Simulation summary

With HSE06, we obtain for a Pb<sub>In</sub> center (next to 4 P) in In<sub>2</sub>Ga<sub>2</sub>P<sub>3</sub>As [Cm] (1 in 8) (remark: doubtful: it includes the strain energy of another functional's geometry) a substitution energy of 1.88 eV. With WC, we obtain for a Ni<sub>Cr</sub> center (site 1 of 2) in CaCrF<sub>5</sub> [C2/m] (1 in 4) (remark: doubtful: it includes the strain energy of another functional's geometry) a substitution energy of 4.08 eV. With r2SCAN, we obtain for an I<sub>Te</sub> center in MgPtTe [F-43m] (1 in 8) a substitution energy of 1.61 eV. With HSE06, we obtain for Mg substituting for In in Hf5NbIn2 [C2/m] (1 in 8) (remark: doubtful: it includes the strain energy of another functional's geometry) a substitution energy of 0.61 eV. Calculations on a Ge<sub>As</sub> center (site 4 of 4) in Al<sub>7</sub>P<sub>3</sub>As<sub>4</sub> [P1] (1 in 8) with HSE06 (remark: doubtful) yield a substitution energy of 2.38 eV. Calculations on a Sb<sub>Te</sub> center in AgCuGa<sub>2</sub>Se<sub>2</sub>Te<sub>2</sub> [C2] (1 in 10) with HSE06 yield a substitution energy of 1.49 eV. With PBEsol, we obtain for a P<sub>Te</sub> center in InTeS [Cmcm] (1 in 12) a substitution energy of 0.35 eV. With rev-vdW-DF2, we obtain for a Cl<sub>Se</sub> center (site 3 of 3) in Sb<sub>4</sub>Se<sub>3</sub> [C2/m] (1 in 18) a substitution energy of -0.27 eV. With r2SCAN+SOC, we obtain for a B<sub>C</sub> center in Zr<sub>4</sub>SiC<sub>2</sub> [Cmcm] (1 in 8) (remark: doubtful: it includes the strain energy of another functional's geometry) a substitution energy of 1.01 eV. Calculations on Br substituting for S (site 2 of 3) in AlPS3Se [P1] (1 in 18) with rev-vdW-DF2 (remark: doubtful: it includes the strain energy of another functional's geometry) yield a substitution energy of 0.58 eV. Calculations on a Zn<sub>In</sub> center (site 1 of 2) in In<sub>3</sub>Te<sub>4</sub> [R-3m] (1 in 12) with rVV10 yield a substitution energy of 0.36 eV. With r2SCAN+rVV10, we obtain for a Cu<sub>Ni</sub> center in nickel nitride [P6<sub>3</sub>22] (1 in 18) (remark: doubtful: it includes the strain energy of another functional's geometry) a substitution energy of 0.40 eV. With HSE06, we obtain for Si substituting for Ge in Y8GaGe3Te4 [R-3m] (1 in 6) a substitution energy of 0.40 eV. Calculations on a Nb<sub>La</sub> center in tetragonal lanthanum vanadate [I4<sub>1</sub>/amd] (1 in 6) with r2SCAN yield a substitution energy of 6.07 eV. Calculations on a Sn<sub>Si</sub> center in SrAuSi [P-6m2] (1 in 8) with r2SCAN+SOC (remark: doubtful) yield a substitution energy of -0.03 eV. With r2SCAN, we obtain for a Br<sub>O</sub> center (site 2 of 2) in La<sub>3</sub>BiO<sub>6</sub> [R-3] (1 in 24) a substitution energy of 2.42 eV.